Computed values

Formula	Symmetry	System	Method	Remark	Result
wurtzite GaN	P63mc	B on Ga's site next to P on N's site, charge 0, Cs symmetry, local vibrational mode: the 7th highest of 7, mostly of atoms other than the defect's B, in a phonon gap	r2SCAN meta-GGA	its lab check passed, but had no case like this	harmonic wavenumber 405 cm-1; harmonic wavenumber (¹⁰B in place of ¹¹B at the defect's B) 406 cm-1
α-cristobalite SiO2(101) with 4.9 single silanols per nm²	-	band of the O-H stretch of weakly hydrogen-bonded OH bonded to Si (the lower in wavenumber of 2 such; one mode per cell) at the reacting site before the step O-H* + InMe3 → O-InMe2* + CH4, 1.6 nm² cell	r2SCAN+rVV10	such values missed their lab check in r2SCAN+rVV10	harmonic wavenumber 3697 cm-1; harmonic wavenumber with D in place of H 2693 cm-1
bare Ru(0001)	-	band of the symmetric Mo-Cl stretch of Cl bonded to Mo and Ru (one mode per cell) at the reacting site after the step MoCl3* → MoCl2* + Cl* (earlier: MoCl5 dissociates at its bond to Cl, then the fragment gives Cl to the face), 1.0 nm² cell	r2SCAN+rVV10	such values missed their lab check in r2SCAN+rVV10; other bonds also changed, which the equation doesn't show; the product may have lower forms	harmonic wavenumber 302 cm-1
bare Si(100), with buckled dimers (p(2×2))	-	gain peak (mostly the N-C stretch of CH3 bonded to N; the lower in wavenumber of 2 such) in the infrared difference spectrum (after less before, reacting groups only, field normal to the surface, 20 cm-1 line width) of the step Hf(NEtMe)4 → Hf(NEtMe)3* + NEtMe*, 1.2 nm² cell	r2SCAN+rVV10	the product may have lower forms	harmonic wavenumber 992 cm-1
β-Si3N4(0001) functionalized with NH2 at 6.0/nm² and NH at 6.0/nm²	-	band of the antisymmetric N-H stretch of weakly hydrogen-bonded NH2 bonded to Hf and Si (the higher in wavenumber of 2 such; one mode per cell) at the reacting site after the step N-HfCl2(NH2)* + NH3 → N-HfCl(NH2)2* + HCl (earlier: HfCl4 binds at N-H and loses Cl as HCl, then NH3 replaces the grafted group's Cl with NH2, releasing HCl), cell area 1.5 nm²	rev-vdW-DF2	such values missed their lab check in r2SCAN+rVV10; the product may have lower forms	harmonic wavenumber 3487 cm-1
hydroxyl-terminated monoclinic HfO2(-111) with 2.3 terminal and 2.3 bridged OH per nm²	-	band of the antisymmetric stretch of H bonded to Hf and Si (the lower in wavenumber of 2 such; one mode per cell) at the reacting site after the step O-H* + SiH3(NSi2H6) → O-SiH3* + disilazane, cell area 1.3 nm²	rev-vdW-DF2	such values missed their lab check in r2SCAN+rVV10; the product may have lower forms	harmonic wavenumber 1438 cm-1
amorphous InGaZnO4 with 6.9 OH per nm²	-	band of the antisymmetric W-F stretch of F bonded to W (mixed with the Ga-O stretch of OH bonded to Ga and In; 2 modes per cell) at the reacting site after the step O-H* + O-WF5* → (O)2WF4* + HF (earlier: WF6 binds at O-H and loses F as HF), 1.2 nm² cell	rev-vdW-DF2	such values missed their lab check in r2SCAN+rVV10; one small patch, and a learned potential made the glass; the product may have lower forms	harmonic wavenumber (intensity-weighted mean) 532 cm-1